Simulation summary

wurtzite AlN, Ge_Al–Va_N pair, charge -1, spin 1/2, about Cs symmetry, nucleus: Al with 3 N at 1.92 to 1.96 Å, 2.77 Å from the atom with the most spin, mean of 2 alike by DD-PBE0 on HSE06 geometries (remark: this charge is never the stable one) → ²⁷Al CQ 5.74 MHz, N↑ − N↓ in the atom's Voronoi cell 0.177 electrons